Within r²SCAN, intermetallic V8CrMo3 in C2/m, no. 12 is found to have an a of 8.741 Å, a b-axis lattice constant of 6.038 Å, a unit-cell edge length c of 6.579 Å, a calculated density of 7.573 g/cc, a ⟨d_NN⟩ of 2.540 Å and a β angle of the conventional unit cell of 109.3 degrees.
AlB2-type niobium diboride (ε_biax = +3.6% in the (10-10) plane) was studied in WC, where its volume equals 10 Å^3/atom.
NbIr2Ni in Cmcm was studied in r²SCAN, where its D(E) averaged from about 0.2 eV below to about 0.2 eV above E_F equals 0.835 states/eV per atom.
C4H6N6S3 in C2/c, no. 15 was studied in SevenNet-0+D3(BJ) (machine-learned potential), where its volume equals 11 Å^3/atom.
Within MACE-MPA-0 (machine-learned potential), intermetallic Co2CuAl in P4/mmm, no. 123 is found to have a shear modulus (VRH average) of 68.30 GPa, an E_VRH of 179.0 GPa, an elastic tensor component C11 of 204.2 GPa, an elastic tensor component C12 of 122.8 GPa, an elastic tensor component C13 of 141.8 GPa and an elastic tensor component C33 of 195.6 GPa.
YZn2Al in P63/mmc (on the lattice of YPd2Al) was studied in HSE06, where its D(E) averaged from about 0.2 eV below to about 0.2 eV above E_F equals 0.175 states/eV per atom, its shear modulus (VRH average) equals 50.09 GPa, its E_VRH equals 124.5 GPa, its elastic tensor component C11 equals 153.0 GPa, its elastic tensor component C12 equals 63.69 GPa and its elastic tensor component C13 equals 49.36 GPa.
Within PBEsol, intermetallic MnNi3Pd in I4mm, no. 107 is found to have a theoretical bandgap energy of 0.0 eV.
Within vdW-DF3-opt2, intermetallic Sr2IrRhZn4 in Amm2, no. 38 is found to have a D(E) averaged from about 0.2 eV below to about 0.2 eV above E_F of 0.518 states/eV per atom.
Within PBEsol, the cadmium manganese oxide Cd2MnO3 in P-3m1, no. 164 is found to have a D(E) averaged from about 0.2 eV below to about 0.2 eV above E_F of 0.237 states/eV per atom, a spin polarization near E_F of 85.16 % and a maximum site-projected spin moment of 4.020 μ_B.
Within PBEsol+DMFT, RhCo7 in Fm-3m (+1.5% biaxial strain in the (001) plane) is found to have a max. long-lived d moment (PM state) of 0.849 μ_B, a max. instantaneous d moment of 1.646 μ_B and a quasi-particle mass in units of the bare band mass of 2.191.
the rhodium bismuth selenide RhBiSe in P213, no. 198 (at p = 3 GPa) was studied in r²SCAN, where its harmonic average of the effective mass of holes over crystal directions equals 0.324 m0.
Within SevenNet-0 (machine-learned potential), intermetallic Pt5Cu7 in Cm, no. 8 is found to have a volume of 13 Å^3/atom.